Computed values

We ran PBEsol + Landauer transport on Co at the Σ5 (310)[001] symmetric tilt grain boundary in fcc Rh (taking the place of rhodium atoms, 1.09 solute atoms per square nanometre) (remark: the same calculation in r2SCAN missed its lab check on pure metals' clean boundaries; what a magnetic solute adds depends strongly on the functional; may not be converged) and found that its specific resistance, ↑ spin channel only is 1.07 fΩ m² and its specific resistance, ↓ spin channel only is 1.08 fΩ m². When the reaction Al* + 3 F* + H(Me2amd)(g) → Al vacancy + AlF2(Me2amd)(g) + HF(g) (Me2amd = N,N'-dimethylacetamidinate) at a top Al atom (originally bonded to 3 O and 3 F) on fluorinated (0001)-oriented alpha-phase Al2O3, fluorine areal density 15.3×10¹⁴ cm⁻² (1.37 nm² surface cell) is calculated with RPBE//r2SCAN+rVV10 (remark: r2SCAN+rVV10 missed its lab check on which materials etch), the total reaction energy per atom removed is 2.19 eV. We ran r2SCAN+rVV10 on rescaled rev-vdW-DF2 geometries on inward diffusion of B at the Ru/Si-terminated CsCl-type RuSi(110) surface (B coverage 1.4 × 10¹⁴ cm⁻², on-surface → subsurface (to 2.15 Å depth), lowest-energy site for each) (remark: not checked against measurements) and found that its E_a (overall, without ZPE) is 0.20 eV. We ran transition-state theory on ωB97M-V//r2SCAN+rVV10 on the reaction C6H9* + H* → BuCCH at a full inhibitor layer of 1-hexyne (bound by BuCCH + OH* → C6H9* + H2O; 5.0 per nm²) on non-crystalline HfO2 with 6.7 surface OH groups per square nanometer (1.19 nm² supercell) (remark: r2SCAN+rVV10 missed its lab check on layers' densities and losses; one patch of a glass that a learned potential made; the reference surface relaxed to a lower form) and found that its forward Arrhenius activation energy at 250 °C is 0.84 eV, its log10 k_fwd (k_fwd in s⁻¹) at 250 °C is 5.5, its log10(k_rev/s⁻¹) at 250 °C is 4.5 and its log10 of the first-order rate constant for desorption of the gaseous product in s⁻¹ at 250 °C is 12.5.